crystal & space group & case & theory & remark & result \\
\hline
Sb4S3Te3 & - & I substituting for Te (site 1 of 3) in a sheet, 1 in 6 & RPBE & doubtful & work function 4.75 eV \\
ordered Sn$_{0.125}$Si$_{0.875}$ & Pm, #6 & neutral Va$_\text{Si}$ defect (site 6 of 14), 32-atom cell, Sn-rich & DFT (PBE) & - & formation energy 1.91 eV \\
ordered Ba$_{0.5}$Sr$_{0.5}$ZrO$_{3}$ & Imm2, #44 & F$_\text{O}$ defect (site 3 of 3), 8.33% F & TPSS & - & computed widest gap near the Fermi level 3.749 eV; computed gap between filled and empty levels 0.000 eV \\
Ge$_{2}$SiC(11$\bar{2}$0) surface & P3m1, #156 & 8.7 Å film & DFT (PBEsol) & - & ionization potential 4.52 eV \\
ordered CdS$_{0.5}$Se$_{0.5}$ & R$\bar{3}$m, #166 & neutral Cd$_\text{i}$ defect, 28-atom cell & DFT (PBEsol) & - & density of states within about 0.4 eV of the Fermi level 0.104 states/eV per atom \\
alpha′-Ga$_{2}$S$_{3}$(010) surface & Cc, #9 & 9.8 Å film & HSE06@PBE & - & electron affinity 4.13 eV \\
InGaAlN$_{3}$ & Cm, #8 & Cd$_\text{In}$ defect (site 2 of 2), 1 in 6 & DFT-LDA & doubtful: the moment doesn't fit the electron count, so bands are partly filled on this k-mesh & net spin moment of the cell 0.894 μB; largest spin moment on one atom 0.294 μB \\
MoN & P63/mmc & (11-20) surface, 5.7 Å film & DFT (PBEsol) & - & surface energy 2.60 J/m² \\